Calculated properties

Crystal; Symmetry; Functional; Workfunction [eV]
(0001)-oriented Ir3Mn surface; P63/mmc; r²SCAN; 5.13